When orthorhombic Ca2CdPSb (Cmc21) (under uniaxial strain of -0.5% in the [100] direction) is calculated with DFT (PBEsol), the directionally averaged hole effective mass (harmonic mean) is 0.417 m₀, the ΔE vs. the undeformed cell is 0.194 meV per atom and the tension-positive uniaxial stress is -0.422 GPa. We ran DFT (r2SCAN) on HfWO5 (C2/m) (+1% uniaxial strain along [001]) and found that its directionally averaged hole effective mass (harmonic mean) is 2.119 m₀, its ΔE vs. the undeformed cell is 0.643 meV per atom and its tension-positive uniaxial stress is 1.507 GPa.